Simulation summary

With r2SCAN, we obtain for orthorhombic LaTc2C2 [Fddd] an ε′(633 nm) of 2.2 and an Im(ε) at 633 nm of 22.
Calculations on Ca3PtGe3 [C2/m] with r2SCAN yield an ε′(633 nm) of 9.4 and an Im(ε) at 633 nm of 12.
With r²SCAN+rVV10, we obtain for monoclinic Y4NiTe2Se [P2/m] an ε′(633 nm) of 6.5 and an Im(ε) at 633 nm of 6.6.
Calculations on tetragonal CeNi9Si4 [I4/mcm] with r2SCAN yield an ε′(633 nm) of -3.2 and an Im(ε) at 633 nm of 15.
Calculations on ScAl3Ge3 [R-3] with r2SCAN yield an ε′(633 nm) of 14 and an Im(ε) at 633 nm of 19.
Calculations on tetragonal Co3PtAl4 [P4/mmm] with r2SCAN yield an ε′(633 nm) of -0.11 and an Im(ε) at 633 nm of 15.
With r2SCAN, we obtain for Sc2RhIr [P4/mmm] an ε′(633 nm) of -8.4 and an Im(ε) at 633 nm of 11.
With r2SCAN, we obtain for orthorhombic Pd6Cu5Bi [Cmmm] an ε′(633 nm) of -6.8 and an Im(ε) at 633 nm of 19.
Calculations on LaY2ZrN4 [P2/m] with r2SCAN yield an ε′(633 nm) of 3.8 and an Im(ε) at 633 nm of 0.90.
With r2SCAN, we obtain for SrAg2Si2 [I4/mmm] an ε′(633 nm) of 1.3 and an Im(ε) at 633 nm of 6.8.
Calculations on ErAl3 [R-3m] with r2SCAN yield an ε′(633 nm) of -1.1 and an Im(ε) at 633 nm of 33.
Calculations on tetragonal Mn3B2 [P4/mbm] with r2SCAN yield an ε′(633 nm) of -6.8 and an Im(ε) at 633 nm of 26.